Computed values

formula; space group; system; theory; remark; result
gas-phase reaction SiCl2(OiPr)2 → SiCl2(OiPr) + OiPr; -; -; PBE0-D3(BJ); -; "Si-O distance to the leaving ligand in the reactant 1.604 Å; total Wiberg-Mayer bond order to the leaving ligand 0.82; relaxed force constant of the bond that breaks 542 N/m; Bader charge on the leaving ligand in the reactant -0.79 e; electronic dissociation energy to unrelaxed fragments 501 kJ/mol"
a-Si:H (10% H, H12Si108 cell); -; reaction Si-Si + NH3 → Si-NH2 + H-Si of one molecule with one Si-Si bond, at the bond with the lowest transition state found; PBE0-D3(BJ) on r2SCAN+rVV10 geometries; "barely checked against measurements; a learned potential made the glass; probably about 0.2 eV too low, to judge by coupled cluster on molecules; includes the molecule's move from another atom, where it may react more easily"; activation barrier (from the molecule's lowest state beside the bond) 1.73 eV
CuNiSb2; P-3m1, #164; averaged over orientations, single crystal with fully diffuse surfaces; PBEsol + a Boltzmann size-effect model; "not checked against measurements; its bulk resistivity comes from a calculation that missed its lab check"; "square-wire resistivity at 295 K (5 nm wide) 31.9 μΩ cm; square-wire resistivity at 295 K (10 nm wide) 20.4 μΩ cm; square-wire resistivity at 295 K (20 nm wide) 14.5 μΩ cm; square-wire resistivity at 295 K (50 nm wide) 11.0 μΩ cm"
alpha-quartz SiO2; -; complex of a Hf substitutional on Si and the H interstitial, net spin 0 μB at charge +1 and 1 μB at charge 0; HSE06; "one charge is never the lowest (negative U); from an extrapolated curve; such barriers missed their lab check, and real ones can be far lower"; classical capture barrier from the configuration-coordinate curves (electron capture at charge +1) 0.08 eV
amorphous indium-gallium oxide (1:1 In:Ga); -; metal atom (of those within 4 Å) whose 1s level changes most at interstitial H (charge +1); LAK ΔSCF on r2SCAN geometries; "not checked against measurements; a learned potential made the glass; some sites include a lasting rearrangement of the glass"; "scatter (1σ) of the core-level Ga 2p binding-energy shift (over 6 sites where that is Ga) 0.31 eV; scatter (1σ) of the core-level In 3d binding-energy shift (over 10 sites where that is In) 0.24 eV"
an O vacancy in amorphous In-Ga-Zn oxide (In:Ga:Zn = 4:1:1); -; -; HISS + transition-state theory with r2SCAN prefactors; "a learned potential made the glass; not checked against measurements"; standard deviation over samples of the activation energy of the defect's diffusivity (charge +2, 100 to 400 °C) 0.30 eV
the aqueous cleavage of the Si-O bond of Si(CH=CH2)(OH)2-OSiH3 (a cluster model of a low-k film or a silane's monolayer) by H3PO4; -; 3 further explicit waters, etchant at 1 mol/L, associative path; LC-ωPBE-D3(BJ)/SMD//B3LYP-D4; "this method missed its lab check; the change with temperature is unreliable"; "log10 of the Eyring rate per bond in s⁻¹ (80 °C, 1 mol/L of etchant) -1.0; log10 of the Eyring rate per bond in s⁻¹ (160 °C, 1 mol/L of etchant) -0.6"
electron ionization of gaseous ZnH(SiH3) with neutral loss of ZnH to leave SiH3⁺ and 2 free electrons; -; -; PBE0-D3(BJ)//ωB97X-D3(BJ); not checked against measurements; thermochemical threshold energy at 0 K 11.06 eV
Al(CH3)I2 on Al-terminated Al3Ti(110); -; -; detailed balance with unit sticking on rev-vdW-DF2; "this method missed its lab check on binding energies; some starts fell apart, so it may be short-lived"; "log10 of the desorption rate constant in s⁻¹ (200 °C) -3.2; log10 of the desorption rate constant in s⁻¹ (300 °C) 0.3; log10 of the desorption rate constant in s⁻¹ (400 °C) 2.8"
Ir(CH3C(O)CHC(CH2)O) adsorbed on Si-terminated IrSi(011) (axes b < a < c); -; -; RPBE//rev-vdW-DF2; the same calculation in rev-vdW-DF2 missed its lab check; formation energy (against Ir(s), CH4(g), H2O(g) and H2(g)) 6.84 eV
fragmentation of gaseous WCl5(NH2) into WCl5 and NH2⁻ upon electron capture; -; -; r2SCAN-D4//ωB97X-D3(BJ); not checked against measurements; thermochemical threshold energy at 0 K 1.85 eV
Si-site vacancy at the Sc/Si-terminated surface of the CrB-type ScSi(001) slab; -; ideal cut; RPBE; not checked against measurements; effective formation energy (against the bulk, stoichiometric crystal at 300 °C) 0.75 eV